Calculated properties

## BPSG dielectric containing three boron and two phosphorus atoms per 14 silicon atoms (represented by Si28B6P4O75), one Ne atom, deepest energy well in a single cell, centered 3.09 Å from the closest atom of the undisturbed matrix, with a closest contact of 3.09 Å between Ne and O
r²SCAN on r²SCAN+rVV10 geometries results
remark: not checked against measurements; the glass is a bond-switching model
incorporation energy E_inc (free-gas reference, negative means bound): -0.06 eV

## OsAl in Pm-3m, B trapped at a vacancy of Al, B next to 8 Os and 6 Al, including the vacancy's formation, B taken from B2H6 with release of H2, removed Al referred to the pure element
PBEsol on rescaled r²SCAN geometries results
remark: not checked against measurements
heat of solution without zero-point correction: 1.93 eV
energy of dissolution (r2SCAN ZPVE included): 1.54 eV

## organosilicate glass (SiCOH) with 25% of the bridging O atoms replaced by CH2 (Si32C16O48H32 supercell), one triplet O2 molecule, deepest energy well in a single cell, centered 2.62 Å from the closest atom of the undisturbed matrix, with a closest contact of 2.57 Å between O and H
r²SCAN on r²SCAN+rVV10 geometries results
remark: not checked against measurements; the glass is a bond-switching model; the search can miss sites where the gas takes an electron or reacts
incorporation energy E_inc (free-gas reference, negative means bound): -0.09 eV

## excess Mo atom in non-crystalline Ta4N, starting positions at the largest voids, after relaxation, mean over sites
PBEsol on r²SCAN geometries results
remark: not checked against measurements; a learned potential made the glass
solution energy referenced to bulk Mo: 0.35 eV

## Mo2N (dimolybdenum nitride) in I4_1/amd, tetragonal, Au at the Mo position, chemical-potential range limited by precipitation of the pure elements or by vacancies forming spontaneously, without other compounds as competing phases
optB86b-vdW on r²SCAN geometries results
remark: not checked against measurements; the host's order may not be its lowest; the perfect host can distort, which makes this less sure; may not be converged with the cell's size
dissolution energy of Au from bulk Au (Mo-rich): 1.45 eV
dissolution energy of Au from bulk Au (N-rich): 1.20 eV

## HfN in Fm-3m, interstitial Au
RPBE on r²SCAN geometries results
remark: not checked against measurements; it pushes an atom of N off its site
solution energy of Au relative to bulk Au: 9.82 eV

## borosilicate glass with 4 B per 15 Si and one extra Al atom, q = +3 e, Fermi level in mid-gap, arithmetic mean over the global-minimum sites of the cells
r2SCAN meta-GGA results
remark: not checked against measurements; the glass is a bond-switching model
solution energy referenced to bulk Al: 4.75 eV
solution energy relative to an isolated Al atom: 1.16 eV

## excess Ru atom in non-crystalline Ta50C25N25, starting positions at the largest voids, after relaxation, mean over sites
PBEsol on r²SCAN geometries results
remark: not checked against measurements; a learned potential made the glass; the glass settled further at some sites
solution energy referenced to bulk Ru: 0.12 eV

## an extra Mo atom in amorphous Zr2Al2O7, charge +6, Fermi level at mid-gap, mean over cells' lowest sites
r2SCAN meta-GGA results
remark: not checked against measurements; a learned potential made the glass
solution energy referenced to bulk Mo: 3.99 eV
solution energy relative to an isolated Mo atom: -1.63 eV

## amorphous HfAl2O5, one He atom, at one cell's lowest site, centred 2.35 Å from the nearest atom of the undisturbed glass, closest contact He to O 2.44 Å
r²SCAN+rVV10 results
remark: not checked against measurements; a learned potential made the glass
incorporation energy E_inc (free-gas reference, negative means bound): 0.26 eV
solution-energy zero-point correction ΔE_ZPE: 0.06 eV

## V (vanadium) in Im-3m, cubic, C trapped at a vacancy, C coordination: 6 V, vacancy E_f included, reference state: C (diamond)
r2SCAN meta-GGA results
remark: not checked against measurements; run without spin, though r2SCAN would give the crystal moments
heat of solution without zero-point correction: 0.99 eV

## Ni3Al (trinickel aluminide) in Pm-3m, cubic, B trapped at a vacancy of Ni, 5 Ni in the B coordination shell, counting Ni vacancy formation relative to pure Ni, B supplied by B2H6 with loss of H2
PBEsol on rescaled r²SCAN geometries results
remark: not checked against measurements; run without spin, though r2SCAN would give the crystal moments
heat of solution without zero-point correction: 0.40 eV
energy of dissolution (r2SCAN ZPVE included): 0.08 eV